DFT results

gas-phase reaction TaCl5 + NH3 → TaCl4(NH2) + HCl by transition-state theory on r2SCAN-D4//PBE0-D3(BJ) (remark: not checked against measurements; the barrier from the reactants' complex may be much higher) -> log10 of the pseudo-first-order rate constant in s⁻¹ at 100 Pa of co-reactant and 200 °C 0.1, log10 of the pseudo-first-order rate constant in s⁻¹ at 100 Pa of co-reactant and 300 °C 0.6, log10 of the pseudo-first-order rate constant in s⁻¹ at 100 Pa of co-reactant and 400 °C 0.9
loss of one H atom from adsorbed CHNH2 to the surface, forming CHNH* and H*, on Al-terminated Al3Ti(110) by harmonic transition-state theory on rev-vdW-DF2 (remark: this method missed its lab check on barriers) -> log10(kf/s⁻¹) at 200 °C 4.8, log10(kf/s⁻¹) at 300 °C 6.2, log10(kf/s⁻¹) at 400 °C 7.1, common logarithm of the rate constant of the back reaction in s⁻¹ per site, at 300 °C and unit coverages 2.7
bare monoclinic HfO2(001) substrate, ordered monolayer of the phosphonic acid C4H11O3P (R-PO(OH)2 → RPO3H* + H*, R = butyl, H* on a surface anion), molecules packed at 2.53 per nm², 2 to a cell by rev-vdW-DF2 (remark: this kind of calculation missed its lab check; protons moved, so the layer isn't quite the equation's product; includes a rearrangement of the surface) -> d_SAM (top uncoated-surface atom to top adsorbate atom, excl. H) 4.8 Å
zinc-blende GaP [F-43m], vacancy of P, charge 0, spin 1/2, about Cs symmetry, nucleus: P with 4 Ga at 2.35 to 2.37 Å, 2.35 Å from the atom with the most spin, mean of 2 alike by HSE06 (remark: this charge is never the stable one; the isotropic part lacks core polarization) -> isotropic ³¹P hyperfine coupling constant 78.2 MHz, ³¹P anisotropic hyperfine coupling constant b (A∥ = a + 2b) 12.1 MHz